Relaxed structures from a DFT study of Se on N's site at the threading screw (c-type) dislocation in GaN (P63mc)

They can include metastable forms and reference structures, such as a clean host or a free molecule. Learned potentials proposed many of the starting structures, and made any amorphous part.

The defect in the dipole's cell (Ga336N335Se, charge +1), relaxed in r2SCAN:
672
Lattice="17.5781 -19.2567 2.5678 20.6375 19.2567 -2.5087 0 0 10.3674" pbc="T T T"
N 15.377 13.305 -1.387
N 16.961 10.538 -1.335
N 23.32 10.567 -1.302
N 24.899 13.334 -1.29
N 20.139 10.601 -1.179
N 18.539 13.336 -1.187
N 21.729 13.347 -1.16
N 23.296 16.108 -0.991
Ga 13.725 8.699 -0.909
Ga 26.546 8.728 -0.882
N 20.115 16.098 -0.946
Ga 15.33 11.461 -0.795
Ga 15.326 5.939 -0.653
Ga 24.938 5.978 -0.672
Ga 16.89 8.72 -0.653
Ga 24.943 11.486 -0.73
Ga 20.135 8.716 -0.621
Ga 23.379 8.746 -0.638
Ga 18.498 11.494 -0.596
Ga 21.769 11.505 -0.576
Ga 16.92 14.23 -0.566
Ga 18.526 5.913 -0.488
Ga 21.745 5.929 -0.491
Ga 20.127 14.232 -0.457
Ga 23.335 14.243 -0.505
N 4.25 3.246 -0.254
Ga 16.939 3.189 -0.321
Ga 20.142 3.206 -0.271
Ga 23.335 3.222 -0.336
Ga 18.513 16.97 -0.239
Ga 21.706 16.979 -0.225
Ga 12.194 0.453 0.02
Ga 15.378 0.452 -0.007
Ga 18.565 0.457 0.008
Ga 21.738 0.471 0.019
Ga 24.883 0.503 -0.002
N 32.808 3.212 0.001
N 7.497 3.234 0.057
N 9.263 0.389 0.234
Ga 2.633 2.297 0.229
Ga 23.384 -2.271 0.387
Ga 5.828 2.293 0.351
Ga 34.459 2.267 0.382
N 28.253 -3.171 0.49
Ga 13.823 -2.292 0.481
N 9.05 5.952 0.502
N 31.231 5.963 0.473
Ga 26.565 -2.243 0.623
Ga 31.255 2.24 0.644
N 29.58 3.206 0.642
N 10.613 8.706 0.698
N 29.663 8.73 0.735
Ga 24.979 -5.019 0.787
N 8.946 -3.147 0.774
N 10.738 3.213 0.808
Ga 32.873 5.016 0.848
N 7.432 -5.925 0.919
Ga 12.244 -5.027 0.907
Ga 10.633 -2.247 0.937
Ga 9.048 2.386 0.872
Ga 7.39 5.034 0.872
N 28.07 5.962 0.931
N 12.215 5.944 0.974
N 13.779 8.698 1.045
Ga 10.655 -7.771 1.14
Ga 26.563 -7.782 1.082
N 31.379 -3.164 1.148
N 26.5 8.732 1.072
Ga 28.148 -4.999 1.191
Ga 8.977 7.779 1.151
N 15.384 11.445 1.159
N 24.908 11.501 1.227
N 5.815 -3.16 1.314
N 26.499 3.171 1.341
Ga 29.721 5.015 1.312
N 15.364 5.917 1.304
N 24.909 5.953 1.283
N 16.929 8.7 1.281
N 23.347 8.734 1.296
N 18.527 11.486 1.34
Ga 29.729 -7.787 1.45
Ga 9.067 -4.984 1.362
N 13.794 3.132 1.439
Ga 10.574 5.022 1.392
N 18.544 5.902 1.449
N 21.736 5.918 1.446
N 20.138 8.709 1.352
N 21.752 11.502 1.36
N 16.968 14.238 1.386
N 23.317 14.265 1.448
Ga 7.488 -7.768 1.498
N 34.514 -3.155 1.52
Ga 29.732 -2.202 1.537
Ga 12.146 7.784 1.54
Ga 28.131 7.799 1.546
N 20.138 14.244 1.495
N 16.964 3.154 1.635
N 23.338 3.173 1.619
Ga 31.319 -5.029 1.687
N 7.161 -0.37 1.661
N 28.248 0.357 1.723
N 20.152 3.173 1.686
Ga 13.744 10.539 1.651
Ga 26.535 10.569 1.718
N 18.546 17.002 1.713
N 21.714 17.01 1.729
Ga 5.885 -5.024 1.784
N 4.165 -0.382 1.803
Ga 28.134 2.293 1.84
Ga 26.542 5.05 1.817
Ga 15.362 13.264 1.844
Ga 7.401 -2.25 1.886
N 1.023 -0.4 1.852
N 32.872 -0.366 1.869
N 36.065 -0.402 1.921
N 15.41 0.386 1.948
Ga 13.737 5.019 1.87
Ga 15.316 7.775 1.85
Ga 18.499 7.767 1.927
Ga 21.782 7.782 1.931
Ga 24.959 7.805 1.857
Ga 16.933 10.537 1.91
Ga 20.14 10.598 1.917
Ga 23.351 10.571 1.942
Ga 24.938 13.328 1.938
N 12.248 0.286 1.974
N 18.587 0.412 1.963
N 21.775 0.42 1.976
N 24.979 0.407 1.96
Ga 18.535 13.314 2.047
N 29.538 -0.282 2.054
Ga 12.219 2.214 2.052
Ga 16.93 5.023 2.104
Ga 23.355 5.043 2.091
Ga 21.741 13.329 2.074
N 18.61 -16.018 2.248
Ga 4.256 -2.267 2.187
Ga 32.894 -2.282 2.154
N 2.619 2.358 2.185
Ga 20.144 5.037 2.175
Ga 23.328 16.075 2.235
N 15.396 -16.026 2.303
N 17.016 -2.342 2.278
N 20.209 -2.33 2.263
N 23.414 -2.326 2.346
Ga 8.804 0.344 2.307
Ga 15.368 2.275 2.317
Ga 24.95 2.304 2.285
N 34.444 2.347 2.341
N 5.805 2.385 2.3
Ga 20.128 16.058 2.281
N 13.835 -2.368 2.432
Ga 18.559 2.289 2.399
Ga 21.753 2.299 2.399
N 17.001 -13.288 2.499
N 20.212 -13.282 2.508
N 18.613 -5.074 2.484
N 21.812 -5.065 2.535
N 18.608 -10.548 2.603
N 17.011 -7.815 2.628
N 20.213 -7.807 2.615
N 15.418 -5.084 2.582
N 26.649 -2.342 2.601
Ga 2.602 0.471 2.587
Ga 5.719 0.481 2.582
N 31.232 2.426 2.635
N 13.789 -13.292 2.651
N 23.425 -13.286 2.689
N 15.403 -10.554 2.681
N 21.815 -10.544 2.682
N 25.011 -5.051 2.742
Ga 17.002 -0.462 2.7
Ga 20.182 -0.453 2.705
Ga 23.374 -0.438 2.734
Ga 34.478 0.449 2.689
Ga 31.36 0.547 2.69
Ga 37.654 0.462 2.666
Ga 17.016 -16.966 2.8
N 13.813 -7.818 2.792
N 23.413 -7.8 2.755
Ga 13.84 -0.468 2.751
Ga 26.583 -0.431 2.757
N 8.962 2.27 2.828
N 7.42 5.062 2.825
N 32.85 5.078 2.803
N 12.202 -10.539 2.907
N 25.014 -10.549 2.916
N 12.232 -5.094 2.858
N 10.678 -2.424 2.896
N 26.601 -7.797 3.038
Ga 18.615 -3.207 2.978
Ga 21.804 -3.194 3.017
Ga 4.202 3.218 2.973
Ga 15.418 -14.225 3.123
Ga 18.607 -14.217 3.057
Ga 21.792 -14.216 3.145
N 10.611 -7.773 3.096
N 28.201 -5.062 3.149
Ga 15.442 -3.216 3.066
Ga 10.714 -0.538 3.105
N 9.026 7.767 3.108
Ga 17.017 -11.471 3.234
Ga 20.201 -11.464 3.238
Ga 17.028 -5.965 3.202
Ga 20.209 -5.954 3.182
Ga 25.003 -3.169 3.193
Ga 32.875 3.2 3.222
Ga 15.431 -8.722 3.339
Ga 18.614 -8.713 3.255
Ga 21.796 -8.706 3.322
Ga 23.391 -5.943 3.312
N 9.012 -4.991 3.322
Ga 7.375 3.182 3.269
N 29.639 5.031 3.272
Ga 13.83 -11.472 3.385
Ga 23.381 -11.466 3.401
N 29.781 -7.797 3.406
Ga 13.854 -5.977 3.382
Ga 12.301 -3.245 3.362
N 10.62 4.968 3.353
Ga 24.972 -8.71 3.539
N 7.439 -7.753 3.455
N 29.932 -2.484 3.48
N 12.192 7.75 3.497
N 28.08 7.793 3.501
Ga 12.242 -8.707 3.568
Ga 26.556 -5.95 3.609
N 31.413 -5.085 3.635
N 13.787 10.53 3.607
Ga 10.658 -11.47 3.679
Ga 10.658 -5.935 3.725
N 5.849 -4.976 3.742
Ga 28.193 -3.233 3.713
Ga 8.972 5.926 3.726
Ga 31.297 5.944 3.698
N 26.492 10.565 3.674
N 7.432 -2.169 3.845
N 27.963 2.249 3.795
N 13.784 4.98 3.827
N 26.472 5.038 3.771
N 15.357 7.758 3.804
N 24.915 7.798 3.81
N 15.377 13.303 3.797
Ga 9.071 -8.695 3.901
Ga 28.143 -8.712 3.872
Ga 29.636 3.208 3.877
N 18.508 7.758 3.878
N 21.768 7.774 3.882
Ga 10.559 8.7 3.924
N 16.965 10.535 3.864
N 20.138 10.605 3.87
N 23.315 10.563 3.898
N 24.899 13.331 3.894
Ga 29.744 -5.966 4.037
Ga 9.081 -3.164 3.979
N 12.233 2.171 3.997
Ga 10.556 3.132 3.998
N 23.317 5.033 4.043
Ga 29.716 8.719 3.961
N 18.542 13.331 4
N 21.725 13.341 4.027
Ga 7.484 -5.927 4.146
N 32.981 -2.258 4.101
N 4.26 -2.224 4.141
Ga 29.729 -0.705 4.127
N 16.954 5.004 4.057
N 20.139 5.034 4.133
N 24.881 2.276 4.234
Ga 12.14 5.927 4.2
Ga 28.12 5.968 4.158
Ga 20.134 8.719 4.181
N 20.115 16.097 4.237
N 23.295 16.106 4.191
N 15.373 2.238 4.27
Ga 13.726 8.699 4.268
Ga 26.545 8.729 4.295
Ga 31.389 -3.302 4.4
N 18.558 2.262 4.353
N 21.727 2.273 4.353
Ga 15.334 11.459 4.392
Ga 5.9 -3.169 4.539
N 2.645 0.507 4.539
N 5.85 0.541 4.514
Ga 15.325 5.939 4.529
Ga 24.939 5.978 4.51
Ga 16.918 8.696 4.493
Ga 23.35 8.722 4.508
Ga 24.938 11.483 4.458
N 31.305 0.413 4.644
N 34.492 0.486 4.641
N 37.672 0.497 4.619
Ga 26.514 3.247 4.567
Ga 18.53 11.48 4.558
Ga 21.736 11.49 4.578
Ga 16.921 14.227 4.61
Ga 34.518 -3.213 4.746
N 13.772 -0.516 4.706
N 16.976 -0.495 4.655
N 20.158 -0.486 4.659
N 23.315 -0.481 4.686
N 26.405 -0.483 4.716
Ga 13.732 3.189 4.66
Ga 18.525 5.953 4.668
Ga 21.746 5.97 4.666
Ga 20.127 14.232 4.725
Ga 23.334 14.24 4.671
N 17.006 -16.911 4.756
Ga 23.331 3.226 4.839
N 18.601 -3.23 4.933
Ga 7.506 -0.4 4.899
Ga 28.012 0.505 4.927
N 4.249 3.244 4.93
Ga 16.943 3.193 4.854
Ga 20.142 3.214 4.913
Ga 18.513 16.97 4.943
N 18.604 -14.171 5.011
N 15.393 -3.236 5.022
N 21.807 -3.224 4.973
Ga 4.26 -0.439 5.037
Ga 21.707 16.978 4.958
N 15.406 -14.178 5.077
N 21.801 -14.163 5.098
N 20.214 -5.964 5.136
Ga 32.89 -0.496 5.081
Ga 36.085 -0.464 5.147
Ga 1.057 -0.45 5.081
N 10.461 -0.409 5.085
N 17.007 -11.441 5.188
N 20.209 -11.436 5.19
N 18.611 -8.703 5.208
N 17.006 -5.969 5.156
N 25.021 -3.218 5.153
Ga 12.194 0.454 5.203
Ga 15.379 0.454 5.175
Ga 18.566 0.46 5.191
Ga 21.737 0.474 5.202
Ga 24.882 0.506 5.179
N 7.494 3.232 5.24
N 32.81 3.211 5.184
N 13.807 -11.444 5.339
N 15.406 -8.706 5.293
N 21.816 -8.703 5.276
N 13.796 -5.965 5.338
N 23.422 -5.963 5.269
N 12.165 -3.21 5.325
N 23.409 -11.447 5.355
N 9.262 0.387 5.417
Ga 2.633 2.295 5.413
Ga 15.417 -16.056 5.529
Ga 18.602 -16.044 5.476
N 12.2 -8.703 5.524
N 25.016 -8.716 5.495
Ga 17.007 -2.291 5.507
Ga 20.195 -2.286 5.491
Ga 5.826 2.291 5.534
N 10.614 -11.465 5.635
N 26.622 -5.956 5.568
Ga 23.383 -2.269 5.571
Ga 34.46 2.265 5.565
Ga 17.012 -13.3 5.729
Ga 20.194 -13.292 5.737
N 10.591 -5.936 5.684
Ga 18.611 -5.039 5.714
N 28.253 -3.17 5.672
Ga 13.823 -2.291 5.664
N 9.046 5.951 5.685
N 31.235 5.963 5.656
Ga 18.608 -10.543 5.834
N 28.196 -8.726 5.829
Ga 20.204 -7.788 5.846
Ga 15.427 -5.043 5.813
Ga 21.798 -5.032 5.764
Ga 26.564 -2.242 5.806
Ga 31.258 2.237 5.827
N 29.584 3.204 5.824
Ga 13.835 -13.301 5.877
Ga 23.374 -13.299 5.916
Ga 15.426 -10.547 5.911
Ga 21.791 -10.541 5.912
N 9.023 -8.7 5.857
Ga 17.019 -7.793 5.859
N 10.602 8.707 5.879
N 29.674 8.731 5.916
Ga 13.835 -7.793 6.023
Ga 23.389 -7.785 5.985
N 29.791 -5.952 5.993
Ga 24.979 -5.018 5.97
N 8.947 -3.146 5.958
N 10.735 3.211 5.991
Ga 32.876 5.015 6.031
Ga 24.973 -10.552 6.144
Ga 12.245 -10.546 6.134
N 7.432 -5.925 6.102
Ga 12.245 -5.026 6.09
Ga 10.634 -2.246 6.12
Ga 9.045 2.383 6.055
Ga 7.388 5.032 6.055
N 28.078 5.961 6.113
N 12.208 5.942 6.157
N 13.748 8.703 6.222
N 26.531 8.737 6.249
Ga 10.655 -7.771 6.323
Ga 26.563 -7.781 6.266
N 31.379 -3.164 6.332
Ga 8.971 7.778 6.334
N 15.383 11.445 6.345
Ga 28.147 -4.999 6.374
N 24.91 11.501 6.412
Ga 9.067 -4.984 6.545
N 5.815 -3.161 6.498
N 26.504 3.165 6.525
Ga 29.726 5.012 6.494
N 15.348 5.909 6.489
N 24.925 5.945 6.467
N 16.88 8.68 6.458
Se 20.137 8.697 6.518
N 23.397 8.715 6.473
N 18.516 11.538 6.523
N 21.764 11.554 6.543
Ga 29.731 -7.787 6.633
N 13.789 3.126 6.623
Ga 10.568 5.019 6.575
N 18.503 5.862 6.635
N 21.778 5.879 6.632
N 16.947 14.262 6.563
N 23.338 14.289 6.625
Ga 7.487 -7.768 6.681
N 34.515 -3.156 6.702
Ga 29.733 -2.203 6.721
Ga 12.127 7.783 6.723
Ga 28.151 7.797 6.728
N 20.138 14.258 6.682
N 7.16 -0.37 6.844
N 16.954 3.119 6.812
N 23.349 3.139 6.796
Ga 13.739 10.542 6.835
Ga 31.32 -5.03 6.87
N 28.25 0.355 6.907
N 20.152 3.168 6.868
Ga 26.541 10.572 6.901
N 18.543 17.007 6.897
N 21.717 17.015 6.913
Ga 5.884 -5.025 6.968
N 1.022 -0.4 7.035
N 4.164 -0.382 6.986
Ga 28.139 2.289 7.024
Ga 26.557 5.042 7.001
Ga 15.256 7.773 7.023
Ga 25.02 7.802 7.03
Ga 15.357 13.266 7.028
Ga 7.4 -2.25 7.07
N 32.873 -0.366 7.052
N 36.065 -0.402 7.105
N 15.405 0.374 7.131
N 18.587 0.407 7.147
N 24.984 0.395 7.143
Ga 13.723 5.012 7.054
Ga 16.935 10.534 7.082
Ga 23.351 10.569 7.116
Ga 24.943 13.33 7.121
N 29.541 -0.284 7.236
N 12.246 0.282 7.158
N 21.774 0.414 7.159
Ga 12.214 2.21 7.236
Ga 18.507 13.366 7.227
Ga 32.895 -2.282 7.336
Ga 16.894 4.969 7.284
Ga 23.392 4.989 7.271
Ga 18.232 7.619 7.308
Ga 22.049 7.636 7.312
Ga 20.14 10.888 7.29
Ga 21.769 13.381 7.255
N 18.61 -16.019 7.431
Ga 4.255 -2.268 7.369
N 20.209 -2.333 7.447
N 2.619 2.358 7.369
Ga 20.145 5.032 7.353
Ga 23.336 16.09 7.421
N 15.396 -16.027 7.486
N 17.016 -2.345 7.462
N 23.414 -2.328 7.529
Ga 8.803 0.343 7.49
Ga 15.358 2.258 7.504
Ga 24.961 2.287 7.471
N 34.444 2.347 7.525
N 5.804 2.385 7.483
Ga 20.128 16.071 7.467
N 13.834 -2.372 7.615
Ga 18.559 2.281 7.584
Ga 21.754 2.291 7.584
N 17.001 -13.288 7.683
N 20.211 -13.282 7.691
N 18.613 -5.075 7.668
N 21.812 -5.066 7.718
N 13.791 -13.293 7.834
N 18.608 -10.548 7.787
N 17.011 -7.815 7.811
N 20.212 -7.808 7.799
N 15.419 -5.085 7.766
N 26.65 -2.346 7.785
Ga 2.602 0.471 7.771
Ga 5.718 0.48 7.765
Ga 37.654 0.461 7.849
N 31.233 2.425 7.818
N 23.423 -13.287 7.873
N 15.404 -10.554 7.864
N 21.813 -10.545 7.866
N 23.413 -7.8 7.939
N 25.01 -5.051 7.926
Ga 13.837 -0.474 7.936
Ga 17.001 -0.465 7.884
Ga 20.182 -0.457 7.889
Ga 23.374 -0.442 7.918
Ga 26.586 -0.436 7.943
Ga 34.478 0.448 7.872
Ga 31.362 0.547 7.874
Ga 17.016 -16.968 7.983
N 13.814 -7.818 7.976
N 12.232 -5.095 8.042
N 8.961 2.269 8.011
N 7.42 5.061 8.008
N 32.85 5.078 7.987
N 12.206 -10.539 8.09
N 25.01 -10.549 8.099
N 10.679 -2.425 8.08
Ga 18.607 -14.218 8.241
N 26.599 -7.796 8.222
Ga 15.442 -3.218 8.249
Ga 18.615 -3.209 8.162
Ga 21.803 -3.196 8.201
Ga 4.202 3.218 8.157
Ga 15.419 -14.226 8.306
Ga 21.791 -14.217 8.328
N 10.613 -7.772 8.28
N 28.199 -5.062 8.332
Ga 10.712 -0.539 8.29
N 9.026 7.766 8.292
Ga 17.017 -11.471 8.418
Ga 20.2 -11.464 8.421
Ga 18.614 -8.714 8.438
Ga 17.028 -5.965 8.386
Ga 20.208 -5.955 8.366
Ga 25.003 -3.17 8.377
Ga 32.875 3.199 8.406
Ga 15.432 -8.723 8.523
Ga 21.796 -8.707 8.506
Ga 23.39 -5.944 8.496
N 9.014 -4.991 8.506
Ga 12.3 -3.246 8.547
Ga 7.375 3.181 8.453
N 10.62 4.967 8.537
N 29.639 5.03 8.455
Ga 13.833 -11.473 8.568
Ga 23.379 -11.466 8.585
N 7.442 -7.751 8.639
N 29.778 -7.795 8.589
Ga 13.854 -5.978 8.565
Ga 24.971 -8.711 8.722
N 29.929 -2.484 8.663
N 12.192 7.748 8.681
N 28.08 7.791 8.686
Ga 12.244 -8.707 8.751
Ga 26.554 -5.951 8.793
N 31.409 -5.085 8.818
N 13.785 10.527 8.791
Ga 10.665 -11.471 8.863
Ga 10.659 -5.935 8.908
N 5.854 -4.975 8.925
Ga 28.192 -3.234 8.897
Ga 8.973 5.925 8.911
Ga 31.296 5.943 8.882
N 26.494 10.563 8.857
N 7.434 -2.168 9.029
N 27.962 2.248 8.979
N 13.784 4.978 9.012
N 26.472 5.037 8.956
N 15.357 7.758 8.981
N 24.915 7.798 8.986
Ga 9.074 -8.695 9.084
Ga 28.14 -8.712 9.055
Ga 29.635 3.208 9.062
Ga 10.56 8.7 9.11
Ga 29.715 8.719 9.147
Ga 29.741 -5.965 9.22
Ga 9.082 -3.164 9.162
N 12.233 2.169 9.181
Ga 10.557 3.132 9.183
N 16.948 4.992 9.237
N 23.323 5.021 9.222
N 18.507 7.755 9.202
N 21.77 7.772 9.205
Ga 7.487 -5.926 9.329
N 4.266 -2.216 9.324
N 32.974 -2.249 9.284
Ga 29.728 -0.704 9.309
N 20.139 5.02 9.301
Ga 28.119 5.968 9.344
N 24.883 2.271 9.421
Ga 12.14 5.926 9.386
N 15.371 2.233 9.456
N 18.555 2.258 9.539
N 21.73 2.269 9.538
Ga 31.387 -3.301 9.583
Ga 5.903 -3.167 9.722
N 2.647 0.51 9.723
N 5.853 0.544 9.697
N 16.975 -0.497 9.839
N 20.158 -0.488 9.843
N 31.301 0.417 9.829
N 34.49 0.489 9.826
N 37.672 0.499 9.803
Ga 13.731 3.189 9.846
Ga 26.514 3.247 9.753
N 17.006 -16.911 9.94
Ga 34.509 -3.197 9.932
N 13.771 -0.518 9.891
N 23.316 -0.484 9.87
N 26.405 -0.486 9.902
N 18.601 -3.231 10.117
Ga 7.507 -0.398 10.083
Ga 28.011 0.505 10.112
N 18.604 -14.171 10.194
N 15.392 -3.237 10.206
N 21.807 -3.225 10.157
Ga 4.263 -0.434 10.222
N 15.406 -14.179 10.261
N 21.801 -14.163 10.281
N 17.006 -5.97 10.34
N 20.214 -5.965 10.32
N 25.021 -3.219 10.337
Ga 32.887 -0.491 10.266
Ga 36.084 -0.46 10.331
Ga 1.058 -0.445 10.265
N 10.461 -0.41 10.27
N 17.007 -11.441 10.371
N 20.209 -11.436 10.374
N 18.611 -8.703 10.391
N 13.807 -11.444 10.523
N 23.409 -11.447 10.539
N 15.406 -8.706 10.477
N 21.816 -8.703 10.46
N 13.796 -5.966 10.522
N 23.422 -5.963 10.452
N 12.164 -3.211 10.51
Ga 15.417 -16.056 10.713
Ga 18.602 -16.044 10.66
N 12.201 -8.704 10.708
N 25.016 -8.716 10.679
Ga 17.006 -2.293 10.691
Ga 20.195 -2.287 10.675
N 10.613 -11.466 10.82
N 26.622 -5.957 10.752
Ga 17.012 -13.3 10.912
Ga 20.194 -13.292 10.921
N 10.591 -5.937 10.868
Ga 18.611 -5.04 10.898
Ga 21.798 -5.032 10.948
Ga 18.608 -10.544 11.018
N 9.024 -8.701 11.04
N 28.196 -8.727 11.012
Ga 17.019 -7.794 11.043
Ga 20.204 -7.789 11.03
Ga 15.426 -5.043 10.997
Ga 13.835 -13.301 11.061
Ga 23.374 -13.299 11.1
Ga 15.426 -10.547 11.095
Ga 21.791 -10.541 11.095
Ga 13.835 -7.793 11.207
Ga 23.389 -7.786 11.168
N 29.791 -5.953 11.178
Ga 24.973 -10.552 11.328
Ga 12.244 -10.546 11.319
